According to r²SCAN, O3-type NaCrS2 [R-3m, no. 166] has a site-averaged Cr spin moment (incl. induced contributions) of 3 Bohr magnetons.
According to r²SCAN+U, groatite (NaCaMn2(HPO4)2(PO4)) has a site-averaged Mn spin moment (incl. induced contributions) of 5 Bohr magnetons.
According to r²SCAN+U, SrCr3Ti4O12 [Im-3] has a site-averaged Cr spin moment (incl. induced contributions) of 4 Bohr magnetons.
According to r²SCAN, ScTiCo4 [F-43m, no. 216] has a site-averaged Co spin moment (incl. induced contributions) of 0.98 Bohr magnetons.
At the r²SCAN level, SrSnIrO6 [P-31c, no. 163] shows a site-averaged Ir spin moment (incl. induced contributions) of 2.83 Bohr magnetons.
At the r²SCAN level, La2MnAlS6 [P21/c, no. 14] shows a site-averaged Mn spin moment (incl. induced contributions) of 4 Bohr magnetons.
At the r²SCAN+U level, C3H4EuN4O3 [P21/c, no. 14] shows a site-averaged Eu spin moment (incl. induced contributions) of 7 Bohr magnetons.
According to r²SCAN+U+rVV10, MgMn3I8 [R-3m, no. 166] has a site-averaged Mn spin moment (incl. induced contributions) of 5 Bohr magnetons.